Computed values

Ir4Cu3 (space group R3, no. 146), at 5 GPa; hybrid DFT (HSE06); calculated bandgap: 0.00 eV
K4GaBr5 (space group I4, no. 79), (001) biaxial strain, ε = +2%; WC; average volume per atom: 35.6 Å3/atom
ordered In0.25Ga0.75P (space group R3m, no. 160); hybrid DFT (HSE06); formation energy from the elements: -0.45 eV per atom
Y3InS (space group Pm-3m, no. 221); DFT (PBEsol); directionally averaged bare plasma frequency: 3.175 eV; mean ρ0 × λ over crystal directions: 23.58 10⁻¹⁶ Ω m²; νH: 0.258; polycrystalline longitudinal elastic wave velocity vl: 4.952 km/s; isotropic aggregate VS: 2.829 km/s; θD^el: 313.9 K
VSCl (space group C2/m); HSE06+D3(BJ) (remark: doubtful: the run may have ended in a false, metastable or unconverged electronic or spin state); magnetic moment: 0.21 μB/atom
CsScW2O8 (space group P-3m1, no. 164); DFT (r2SCAN); density: 4.653 g/cm³; average nearest-neighbor distance: 1.920 Å; a: 5.858 Å; unit-cell edge length c: 8.089 Å; average distance from the Sc site to its 6 nearest neighbors: 2.088 Å
Ni4Au (space group C2/m); DFT (PBEsol) (remark: doubtful: it relaxed to a cell whose proportions differ from the given one's by over 8%); magnetic moment: 0.49 μB/atom
ordered Ga0.5Al0.5As0.5Sb0.5 (space group P3m1, no. 156); PET-OMat-S (machine-learned potential) (remark: without LO-TO splitting); highest-frequency Γ mode without LO–TO splitting: 313 cm-1